Computed values

At the DFT (LDA) level, YMn2PN (100) (space group Cmcm, No. 63) (7.1 Å film) shows a density of states within about 0.2 eV of the Fermi level of 0.775 states/eV per atom, a spin polarisation near the Fermi level of 9.03 % and a largest spin moment on one atom of 3.428 μB.
According to DFT (r2SCAN), a neutral Sc monovacancy (site 2 of 3) in Sc5Pd4Au (space group P4/mmm, No. 123) (40-atom cell) has a mean outward shift of the defect site's first shell of neighbours of 0.078 Å and a largest shift of a host atom of 0.236 Å.
At the DFT (PBEsol) level, Mg at the Ca position in CaB2H8 (space group P42/m, No. 84) (1 in 4) shows a substitution energy of 2.02 eV.
According to rVV10, TiV2Se6 (space group C2/m, No. 12) has a formation energy of -0.77 eV per atom.
At the mBEEF level, FeSnPb (space group Ima2, No. 46) shows a density of states within about 0.4 eV of the Fermi level of 0.573 states/eV per atom, a spin polarisation near the Fermi level of -34.11 % and a largest spin moment on one atom of 2.864 μB.
According to DFT (PBEsol), KNaTa2O6 (space group P4/mmm, No. 123) has an electron effective mass of 0.39 electron masses.
At the DFT (r2SCAN) level, MoAlSb (100) (space group I4mm, No. 107) (5.2 Å film) shows a density of states within about 0.2 eV of the Fermi level of 0.769 states/eV per atom.
At the hybrid DFT (HSE06) level, SrZnCl4 (001) (space group I41/a, No. 88) (14.3 Å film) shows a theoretical band gap of 5.90 eV.